Computed values

HSE06-D3(BJ)//r2SCAN+rVV10 run on α-quartz SiO2(0001) with 9.7 geminal silanols per nm², reaction O-H* + HfCl4 → O-HfCl3* + HCl (first ligand exchange), 1.44 nm² cell (remark: r2SCAN+rVV10 missed its lab check on barriers; a higher saddle may lie on the way) finished: activation barrier from the adsorbed state = 0.76 eV, transition-state energy relative to the separated reactants = -0.39 eV, reverse barrier from the adsorbed products = 0.34 eV, overall energy barrier including desorption (largest rise from any state to a later one) = 0.77 eV